First-principles data

r2SCAN predicts that CrTh$_{4}$O$_{8}$ (P$\bar{4}$, tetragonal) has a magnetization M of 0.00 μ_B/atom.

r²SCAN+rVV10 predicts that Cu$_{2}$Ge$_{2}$Te$_{3}$ (P6$_{3}$/mmc, hexagonal) has a calculated energy gap of 0.00 eV.